DFT results

Crystal	Space group	System	Theory	Remark	Result
Pb$_{2}$ZrTiO$_{6}$	Pmm2, #25	-2.25% isotropic strain within the (001) plane	SCAN	doubtful	directionally averaged hole effective mass (harmonic mean) 0.517 m_e
KCa$_{4}$AsO$_{3}$	P$\bar{6}$m2, #187	-3% equibiaxial strain in (10$\bar{1}$0), other strain components zero	PBEsol	-	directionally averaged hole effective mass (harmonic mean) 2.086 m_e
Cs$_{2}$Sn$_{2}$Cl$_{3}$Br$_{3}$	Pmm2, #25	-	MS2	-	directionally averaged hole effective mass (harmonic mean) 0.122 m_e
ScIn$_{3}$O$_{6}$	R3, #146	+2% strain applied along the [11$\bar{2}$0] axis	PBEsol	doubtful	directionally averaged hole effective mass (harmonic mean) 1.905 m_e
BiSBr	-	2D slab	PBEsol	doubtful: the k-points may have missed a band edge, or a crossing of bands	directionally averaged hole effective mass (harmonic mean) 0.809 m_e
K$_{6}$ZnS$_{4}$	P6$_{3}$mc, #186	-	PBEsol	doubtful	directionally averaged hole effective mass (harmonic mean) 1.372 m_e
K$_{4}$I$_{3}$Cl	Pm$\bar{3}$m, #221	-	PBE	-	directionally averaged hole effective mass (harmonic mean) 1.176 m_e; Hill-averaged shear modulus G$_{H}$ 6.30 GPa; Young's modulus E in the Hill approximation 16.03 GPa; single-crystal elastic constant C11 26.85 GPa; single-crystal elastic constant C12 4.21 GPa
Ge$_{5}$Si$_{11}$	Pm, #6	+0.5% isotropic strain within the (001) plane	r²SCAN	-	directionally averaged hole effective mass (harmonic mean) 0.175 m_e; ΔE vs. the undeformed cell 0.659 meV/atom; average in-plane stress (σ$_{xx}$ + σ$_{yy}$)/2 (tensile > 0) 1.097 GPa
Zn2HgS2Se	Cm	-	PBEsol+D3(BJ)	-	directionally averaged hole effective mass (harmonic mean) 0.234 m_e
HfSnS$_{4}$	P3m1, #156	-	LDA (VWN)	doubtful	directionally averaged hole effective mass (harmonic mean) 0.887 m_e
CdAl$_{4}$O$_{7}$	C2/c, #15	-	WC	doubtful	directionally averaged hole effective mass (harmonic mean) 1.560 m_e
WMoS$_{2}$Te$_{2}$	-	2D slab, both in-plane lattice constants changed by +2.4%	PBEsol	doubtful	directionally averaged hole effective mass (harmonic mean) 0.497 m_e
In$_{2}$GeSiO$_{7}$	C2/m, #12	C2/m ordered phase, 100% dissimilar pairs	revPBE	doubtful	directionally averaged hole effective mass (harmonic mean) 5.334 m_e
In$_{3}$Al$_{3}$P$_{4}$As$_{2}$	Cm, #8	+1.6% isotropic strain within the (010) plane	PBEsol	-	directionally averaged hole effective mass (harmonic mean) 0.223 m_e; ΔE vs. the undeformed cell 5.148 meV/atom; average in-plane stress (σ$_{xx}$ + σ$_{yy}$)/2 (tensile > 0) 2.185 GPa
CsRbAgInF$_{6}$	F$\bar{4}$3m, #216	-	PBEsol	doubtful	directionally averaged hole effective mass (harmonic mean) 1.929 m_e
MgAl$_{2}$SiO$_{6}$	P$\bar{3}$m1, #164	-	PBE+D3(BJ)	-	directionally averaged hole effective mass (harmonic mean) 1.277 m_e